gaseous WCl5(SH)⁺, doublet, cation of: pentachloro(sulfanyl)tungsten by ωB97X-D3(BJ) -> ZPE correction 0.458 eV, lowest harmonic vibrational frequency 46 cm⁻¹, maximum harmonic vibrational wavenumber 2727 cm⁻¹
an isolated pair of neutral F and Au atoms, lowest electronic state found, head-on collision, by centre-of-mass energy by scalar-relativistic MP2 (remark: not checked against measurements) -> r_min(E = 1000 eV) 0.511 angstrom, r_min(E = 3000 eV) 0.3476 angstrom
bare NiSi(010), in the setting Pnma, whose b is the shortest axis, surface Si atom (bonded to 4 Ni, and to S of the adsorbate; level with the adsorbate-free surface's top heavy atom) beside reacted EtSH (split into C2H5S (on Si) and H (on Si)), coverage 0.89 per nm² by r2SCAN on r2SCAN+rVV10 geometries (remark: the thin slab distorts; the surface is metastable, as it has a lower form; other products may be lower) -> Bader atomic charge q(Si) in the electronic ground state 0.73 e, Q_Bader of Si (final state, incl. core-hole charge) -0.09 e
gas-phase DEA reaction BF₂I + e⁻ → BFI + F⁻ by PBE0-D3(BJ)//ωB97X-D3(BJ) (remark: not checked against measurements) -> thermodynamic threshold (T = 0 K) 3.70 eV
Si(111), with one H on each top Si atom, etch step (*Si)GeF3 + H2O(g) → *SiH + GeF3(OH)(g) (H2O breaking the last Ge-Si back bond), 1.15 nm² cell by HSE06-D3(BJ)//r2SCAN+rVV10 (remark: r2SCAN+rVV10 missed its lab check on barriers) -> barrier height ΔE‡ above the adsorbed pre-reaction complex 2.38 eV, saddle-point energy relative to the separated-reactant asymptote 2.13 eV, reverse barrier from the adsorbed products 1.78 eV, overall energy barrier (largest increase from any state to a subsequent one, including desorption) 2.38 eV
a-InGaZnO₄ cooled at a rate of 270 × 10¹² K/s, In atom (bonded to 5 O; 2.65 Å from the defect) at interstitial H (charge +1; as a hydroxyl; nearest metals In at 2.4 Å, In at 2.6 Å, Zn at 2.8 Å, Zn at 2.8 Å and Ga at 2.8 Å) by r2SCAN (remark: not checked against measurements; a learned potential made the glass; without the cell's charged background, about 0.2 eV higher per unit of positive charge; with the core hole its sign may differ) -> initial-state In 1s binding energy relative to the average for indium in the defect-free film 0.48 eV, In 1s binding energy shift without final-state effects, relative to the same atom in the absence of the defect 0.47 eV
polar orthorhombic (Pca21) HfO2 with Sc on 12.5% of the cation sites and compensating vacancies on 3.12% of the O sites, (111) film at -2% biaxial strain, one quasi-random Hf28Sc4O62 cell, single domain, axis 1 the long one and 3 along the polarization as counted from fluorite by PBEsol (remark: not checked against measurements) -> elastic stiffness constant C44 77 GPa, elastic stiffness constant C55 63 GPa, elastic stiffness constant C66 105 GPa
Fe in Im3̄m, brittle cleavage along a (110) sheet of Cu solutes occupying Fe lattice sites, 4.55 Cu atoms/nm² (1 per 4 primitive surface cells), charge-neutral supercell, cleaved between atomic layers 1.97 Å apart by r2SCAN on rescaled PBEsol geometries (remark: the same calculation in PBEsol missed its lab check) -> change in relaxed ideal work of fracture per Cu atom (energy at the new surface minus that in the bulk, negative if embrittling) -0.62 eV, relative change in relaxed work of separation with respect to the pure crystal -8.4 %